Simulation summary

Si(110) covered with hydrogen except at the reacting site, band of the bend of SiH bonded to Ge and two Si (2 modes per cell) at the reacting site after the step SiH2Cl2(g) → SiH2Cl* + Cl* (at two bonded surface atoms (bare Ge and bare Ge)), in-plane cell area of 1.3 nm²; r2SCAN+rVV10 (remark: not checked against measurements; this method's intensities are noisy on Si and Ge, and weak ones by twofold or more; the product may have lower forms); IR band intensity per simulation cell (electric field along the surface normal) 1.5 km/mol
amorphous SiO₂ slab bearing 4.1 OH per square nanometer of surface, band of the torsion of OH bonded to Si (one mode per cell) at the reacting site before the step O-H* + Hf(NEtMe)4 → O-Hf(NEtMe)3* + HNEtMe, in-plane cell area of 1.5 nm²; r2SCAN+rVV10 (remark: not checked against measurements; one small patch, and a learned potential made the glass; less sure, as it couples to atoms that were held); IR band intensity per simulation cell (electric field along the surface normal) 22 km/mol
(0001)-oriented β-Si₃N₄ with 6.0 NH₂ and 6.0 NH surface species per nm², band of the wag of NH2 bonded to N (mixed with the N-N stretch of NH2 bonded to N; one mode per cell) at the reacting site after the step N-MoF5* + N2H4 → N-MoF4(NHNH2)* + HF (earlier: MoF6 binds at N-H and loses F as HF; one surface proton had also moved), in-plane cell area of 1.5 nm²; r2SCAN+rVV10 (remark: not checked against measurements; the product may have lower forms); IR band intensity per simulation cell (electric field along the surface normal) 200 km/mol